DFT results

| compound | case | method | remark | H_rel (298 K, separated reactants as zero) [kJ mol⁻¹] |
|---|---|---|---|---|
| product complex of the gas-phase protolysis WH2Cp2 + N2H4 → WH2(NH2NH)Cp + CpH | multiplicity: singlet | PBE0-D3(BJ)//ωB97X-D3(BJ) | not checked against measurements | 60.2 |